A surface Zn atom (bonded to H and 3 O; level with the adsorbate-free surface's top heavy atom) beside reacted Si2H6 (split into H4Si2 (on O and Zn) and 2 × H (on Zn)) on bare wurtzite ZnO(10-10) (coverage 0.75 per nm²) was studied in r2SCAN+rVV10 (remark: other products may be lower), where its Zn-H bond distance equals 1.74 Å, its shortest Zn-O bond distance equals 1.88 Å and its longest Zn-O bond distance equals 2.00 Å.